Calculated properties

At the r²SCAN level, ZrV₂Mo₃ [P2/m] shows a unit-cell edge length a of 4.589 angstrom, a lattice parameter b of 3.139 angstrom, a c-axis length of 6.932 angstrom, a ρ_calc of 8.476 g/cm3, an average nearest-neighbor distance of 2.604 angstrom and an average bond length from Zr to its 8 closest atoms of 2.794 angstrom.
At the AM05 level, YZr2N3 [I4/mmm] (-0.5% biaxial strain in the (001) plane) shows an atomic volume of 12.4 Å³/atom.
At the LDA level, Ge2Y2S5 [P-3m1] shows a lowest zone-centre optic mode frequency (negative when imaginary) of -53.88 cm-1.
At the vdW-DF3-opt1 level, Y₂PdSn₃ [Cm] (remark: doubtful: it includes the strain energy of another functional's geometry) shows a heat of formation of -0.74 eV per atom.
At the LDA level, MgAg2SiSe4 [I-42m] shows an atomic volume of 24.1 Å³/atom.
According to PBEsol, B₂PAs [P4̄m2] ((100) plane strained biaxially by +0.75%) has a lowest zone-centre optic mode frequency (negative when imaginary) of 245.9 cm-1.
At the MACE-MPA-0 (machine-learned potential) level, IrPd₃Cu₄ [P4/mmm] shows a second-order elastic constant C44 of 100.7 GPa, a Poisson's ratio νH in the Hill approximation of 0.374, an isotropic aggregate VP of 4.184 km/s, a polycrystalline transverse sound velocity of 1.875 km/s and a Debye temperature from elastic constants of 263.5 K.
At the HSE06 level, Ir₇Rh₂ [P3̄1m] shows an atomic volume of 13.9 Å³/atom.